Simulation summary

crystal, method, remark, energy relative to the free atom (at the transition state for passing through) [eV]
single Se atom on a pristine freestanding 1H-WS2 monolayer, r²SCAN+rVV10, r2SCAN+rVV10 missed the one such barrier measured; bonds of the sheet break open; new bonds form within the sheet, 6.22
one C atom on free-standing monolayer 1H-WSe2 with one Se vacancy in the upper face, rev-vdW-DF2 on r²SCAN+rVV10 geometries, "r2SCAN+rVV10 missed the one such barrier measured; bonds of the sheet break open; partly strain, at r2SCAN+rVV10's lattice constant", -2.70
"lone tantalum (Ta) atom on free-standing pristine monolayer 1H-WSe2, lattice stretched 4% in both in-plane directions", HSE06+rVV10 on r²SCAN+rVV10 geometries, the same calculation in r2SCAN+rVV10 missed its lab check; may not be converged, -1.52